At the r²SCAN level, F_N in RuZr4N2 (Cmcm) (1 out of 8) shows a lattice parameter along the a axis of 3.308 angstrom, a lattice constant b of 11.21 angstrom, a cell length c of 11.83 angstrom, an average distance from the dopant site to its 6 nearest neighbors of 2.453 angstrom and a volume change per atom of 0.912 %. At the HSE level, Cu2AlInS4 (C2) shows a lattice parameter along the a axis of 7.702 angstrom, a lattice constant b of 10.82 angstrom, a cell length c of 5.449 angstrom, a density of 4.105 g/cc, a mean NN distance of 2.312 angstrom and an average distance between In and its 4 nearest neighbours of 2.469 angstrom. At the r²SCAN level, Mn_Cu in delafossite GaCuO2 (dopant: Mn, 7.69%) shows a lattice parameter along the a axis of 2.967 angstrom, a cell length c of 17.22 angstrom, an average distance from the dopant site to its 2 nearest neighbors of 1.905 angstrom and a volume change per atom of 0.501 %. At the r²SCAN level, As_Te (next to 4 Hg) in ZnHg2Cd2Te5 (I-4m2) (dopant: As, 4%) shows a lattice parameter along the a axis of 4.542 angstrom, a cell length c of 32.56 angstrom, an average distance from the dopant site to its 4 nearest neighbors of 2.567 angstrom and a volume change per atom of -1.070 %. At the r²SCAN level, NbTi3C2N2 (Pm) shows a lattice parameter along the a axis of 6.122 angstrom, a lattice constant b of 4.325 angstrom and a cell length c of 6.845 angstrom. According to r²SCAN, Al substituting for Hg (site 1 of 2) in Cd4Hg2SSe5 (R3) (1 in 4) has a lattice parameter along the a axis of 7.477 angstrom, a cell length c of 20.98 angstrom, an average distance from the dopant site to its 4 nearest neighbors of 2.408 angstrom and a volume change per atom of -0.910 %. According to HSE, SrCO3 (Imm2) has a lattice parameter along the a axis of 3.846 angstrom, a lattice constant b of 6.912 angstrom and a cell length c of 5.200 angstrom. At the r²SCAN level, Re_Nb in L12 Ru3Nb (1 out of 8) shows a lattice parameter along the a axis of 3.864 angstrom, an average distance from the dopant site to its 12 nearest neighbors of 2.680 angstrom and a volume change per atom of -0.562 %.